compound; symmetry; method; net magnetization [Bohr magnetons per atom]
Nb2S9; C2; HSEsol; 0.0
manganese palladium germanide Mn2Pd5Ge; P4/mmm; DFT (PBE); 0.0
cesium rubidium ruthenium oxide Cs2Rb2RuO4; C2/m; r2SCAN meta-GGA; 0.2
cesium tantalum sulfide CsTa3S6; P-62m; r²SCAN+rVV10; 0.0
Rb2FeCrF6; I4/mmm; r²SCAN+U; 0.0
rubidium strontium lanthanum selenide Rb3SrLa3Se7; R3m; r²SCAN+rVV10; 0.0
strontium iron oxide Sr2Fe2O5; I4/mmm; r²SCAN+rVV10; 1.1
magnesium manganese oxide MgMnO3; R-3; r²SCAN+rVV10; 0.0
CsBaAlF6; F-43m; r2SCAN meta-GGA; 0.0
Mn4Co11Ge5; R-3m; r2SCAN meta-GGA; 1.3
yttrium iridium silicide YIrSi; Pnma; DFT (PBE); 0.0
Ca-Cd-Pb compound Ca2Cd3Pb; P63/mmc; DFT (PBE); 0.0
lithium magnesium chromium hydride Li4MgCr2H12; C2/m; r2SCAN meta-GGA; 0.3
Ta5Si2B; Fmmm; DFT (PBE); 0.0
Ba2TaO3N; Immm; HSE06 hybrid DFT; 0.0
Li8N2Te; I41md; r2SCAN meta-GGA; 0.0